First-principles data

Task: estimate the PBEsol (partly with r2SCAN force constants) + T-matrix and Boltzmann transport result for chlorine at the nitrogen position in wurtzite AlN (charge +2, no free-carrier scattering, averaged over directions) (remark: the same calculation in r2SCAN missed its lab check on dopants that give free carriers; the defect's scattering is probably a little low).
Answer: defect concentration n_d that lowers κ_L by 10% at room temperature 5.5e+18 cm^-3 and defect concentration n_d that lowers κ_L by 50% at room temperature 8.8e+19 cm^-3

Task: estimate the r2SCAN + T-matrix and Boltzmann transport result for arsenic at the silicon position in 3C-SiC (charge +1, no free-carrier scattering) (remark: this method missed its lab check on dopants that give free carriers; the defect's scattering is probably a little low; may not be converged in the phonon mesh).
Answer: defect concentration n_d that lowers κ_L by 10% at room temperature 5.7e+18 cm^-3 and defect concentration n_d that lowers κ_L by 50% at room temperature 1.2e+20 cm^-3

Q: What does r2SCAN + T-matrix and Boltzmann transport give for titanium at the gallium position in GaInZnO₄ [#160] (ordered model, charge +1, no free-carrier scattering, averaged over directions) (remark: this method missed its lab check on dopants that give free carriers; the defect's scattering is probably a little low; the real, disordered material conducts heat much less well)?
A: The defect concentration n_d that lowers κ_L by 10% at room temperature is 4.3e+20 cm^-3.

Task: estimate the PBEsol (partly with r2SCAN force constants) + T-matrix and Boltzmann transport result for Te on Si's site in diamond cubic Si [Fd-3m] (charge +2, no free-carrier scattering) (remark: the same calculation in r2SCAN missed its lab check on dopants that give free carriers).
Answer: defect concentration n_d that lowers κ_L by 10% at room temperature 3.1e+18 cm^-3 and defect concentration n_d that lowers κ_L by 50% at room temperature 7.4e+19 cm^-3

Task: estimate the HSE06 (partly with r2SCAN force constants) + T-matrix and Boltzmann transport result for a vacancy on O's site in B1 MgO (neutral) (remark: the same calculation in r2SCAN missed its lab check; the change in the bonds probably reaches beyond the atoms calculated; a lower structure may have been missed; this charge state may not be the stable one).
Answer: defect concentration n_d that lowers κ_L by 10% at room temperature 1.5e+20 cm^-3

Q: What does HSE06 (partly with r2SCAN force constants) + T-matrix and Boltzmann transport give for calcium at the silicon position in zincblende GeSi [#216] (ordered model, charge -2, Ca relaxed off the site, no free-carrier scattering) (remark: the same calculation in r2SCAN missed its lab check on dopants that give free carriers; from a small supercell, whose images affect the defect strongly; the real, disordered material conducts heat much less well)?
A: The defect concentration n_d that lowers κ_L by 10% at room temperature is 8.9e+17 cm^-3 and the defect concentration n_d that lowers κ_L by 50% at room temperature is 1.9e+19 cm^-3.

Task: estimate the PBEsol (partly with r2SCAN force constants) + T-matrix and Boltzmann transport result for titanium at the gallium position in zincblende GaAs (charge +1, no free-carrier scattering) (remark: the same calculation in r2SCAN missed its lab check on dopants that give free carriers; the defect's scattering is probably a little low; from a small supercell, whose images affect the defect strongly).
Answer: defect concentration n_d that lowers κ_L by 10% at room temperature 1.2e+19 cm^-3 and defect concentration n_d that lowers κ_L by 50% at room temperature 1.9e+20 cm^-3

Task: estimate the r2SCAN + T-matrix and Boltzmann transport result for a chromium interstitial defect in cubic BAs [#216] (neutral) (remark: this method missed its lab check).
Answer: defect concentration n_d that lowers κ_L by 10% at room temperature 2.6e+17 cm^-3 and defect concentration n_d that lowers κ_L by 50% at room temperature 2.7e+18 cm^-3

Q: What does PBEsol (partly with r2SCAN force constants) + T-matrix and Boltzmann transport give for Pt on In's site in bixbyite In2O3 [Ia-3] (S6-symmetric In site, charge +1, no free-carrier scattering) (remark: the same calculation in r2SCAN missed its lab check on dopants that give free carriers; the defect's scattering is probably a little low)?
A: The defect concentration n_d that lowers κ_L by 10% at room temperature is 1.7e+20 cm^-3.

Q: What does r2SCAN + T-matrix and Boltzmann transport give for an iron interstitial defect in cubic diamond (C) (charge -1, 1 unpaired electron, no free-carrier scattering) (remark: this method missed its lab check on dopants that give free carriers; leaves out scattering by the defect's spin or reorientation; rough, as its spin state depends on the k-points)?
A: The defect concentration n_d that lowers κ_L by 10% at room temperature is 7.1e+17 cm^-3 and the defect concentration n_d that lowers κ_L by 50% at room temperature is 7.8e+18 cm^-3.

Q: What does HSE06 (partly with r2SCAN force constants) + T-matrix and Boltzmann transport give for germanium at the aluminum position in α-Al₂O₃ [#167] (charge -1, no free-carrier scattering, averaged over directions) (remark: the same calculation in r2SCAN missed its lab check on dopants that give free carriers; the defect's scattering is probably a little low)?
A: The defect concentration n_d that lowers κ_L by 10% at room temperature is 2.2e+19 cm^-3 and the defect concentration n_d that lowers κ_L by 50% at room temperature is 4e+20 cm^-3.

Task: estimate the HSE06 (partly with r2SCAN force constants) + T-matrix and Boltzmann transport result for interstitial F in diamond-cubic Ge [Fd-3m] (charge -1, no free-carrier scattering) (remark: the same calculation in r2SCAN missed its lab check on dopants that give free carriers).
Answer: defect concentration n_d that lowers κ_L by 10% at room temperature 3.8e+19 cm^-3